Simulation summary

compound  case  functional  remark  energy change on moving the solute from a substitutional site in bulk RhAl to the segregation site [eV]
RhAl (CsCl prototype), Σ3 (112)[1-10] symmetric tilt grain boundary, Mg on Rh site  substituting on the most compressed Rh site, one solute atom per 0.87 nm²  DFT-r2SCAN  not checked against measurements  -0.20